We ran ωB97M-V/C-PCM//B3LYP-D4 on the aqueous cleavage of the Si-Si bond of SiH2F-SiH3 (a cluster model of silicon) by HF with H3O⁺ (3 further explicit waters, etchant at 1 mol/L, its parts already together, an alternative to the lowest path found, direct path with no adduct) (remark: this method missed its lab check) and found that its Gibbs energy barrier at 25 °C (largest rise from the reactants or any minimum reached first) is 136.6 kJ/mol. We ran PBE0-D3(BJ)/SMD//B3LYP-D4 on the Ge-Ge bond of GeH(GeH3)(OH)-GeH3, a cluster model of Ge, cleaved in water by acid hydrolysis with H3O⁺ (3 further explicit waters, etchant at 1 mol/L, direct path with no adduct) (remark: this method missed its lab check; the change with temperature is unreliable; probably too high, as the hydronium must stay beside the bond; ωB97M-V's barriers for Ge and SiGe are far above those from measured etch rates) and found that its log10 of the Eyring rate per bond in s⁻¹ (80 °C, 1 mol/L of etchant) is -13.6 and its log10 of the Eyring rate per bond in s⁻¹ (160 °C, 1 mol/L of etchant) is -10.5. When gaseous AsEt3 (name: triethylarsine) is calculated with G0W0@ωB97X-D3(BJ)//ωB97X-D3(BJ), the binding energy of occupied level 1 (counted from the highest, with levels of like energy grouped) is 8.5 eV, the binding energy of occupied level 2 (counted from the highest, with levels of like energy grouped) is 10.3 eV, the binding energy of occupied level 3 (counted from the highest, with levels of like energy grouped) is 12.4 eV, the binding energy of occupied level 4 (counted from the highest, with levels of like energy grouped) is 12.9 eV, the binding energy of occupied level 5 (counted from the highest, with levels of like energy grouped) is 13.0 eV and the binding energy of occupied level 6 (counted from the highest, with levels of like energy grouped) is 13.9 eV. When a metal with a share of the trapped electrons at interstitial H (charge -1; with two electrons trapped on metals) in amorphous indium gallium zinc oxide with an atomic ratio of In:Ga:Zn = 1:1:2 is calculated with LAK on r²SCAN geometries (remark: such values missed their lab check; a learned potential made the glass; some sites may ionize in a larger cell; most sites include a lasting rearrangement of the glass; most sites are probably less stable than at charge +1), the size of the quadrupole coupling C_Q of ⁶⁷Zn (mean over 11 sites where that is Zn) is 22.3 MHz, the size of the quadrupole coupling C_Q of ⁶⁷Zn (lowest of 11 sites where that is Zn) is 12.4 MHz, the size of the quadrupole coupling C_Q of ⁶⁷Zn (highest of 11 sites where that is Zn) is 31.1 MHz and the scatter (1σ) of the size of the quadrupole coupling C_Q of ⁶⁷Zn (over 11 sites where that is Zn) is 6.5 MHz.